Simulation summary

We ran harmonic transition-state theory on r2SCAN+rVV10//rev-vdW-DF2 on the reaction Ru(tmm)(CO)3* → Ru(CH2C(CH)CH2)(CO)3* + H* on Ru(0001) precovered with 7.5 H per nm² (1.59 nm² cell, tmm: trimethylenemethane) (remark: the same calculation in rev-vdW-DF2 missed its lab check on clean surfaces' barriers; may be too fast, as any rise to the separated fragments isn't counted) and found that its log₁₀ of the reaction probability per gas-surface collision at 300 °C, without blocking by the layer is 0.0.
We ran harmonic transition-state theory on optB88-vdW//rev-vdW-DF2 on HCOOH(a) → HCOO(a) + H(a) on the Mo(110) surface with a preadsorbed chlorine density of 5.3 atoms/nm² (1.12 nm² cell) (remark: the same calculation in rev-vdW-DF2 missed its lab check on clean surfaces' barriers; the barrier may be too high, as the path starts above the reactants' lowest state; the layer rearranges into a higher form than its reference, and a lower one may exist; any barrier to entering the layer is left out) and found that its log₁₀ of the reaction probability per gas-surface collision at 300 °C, without blocking by the layer is 0.0.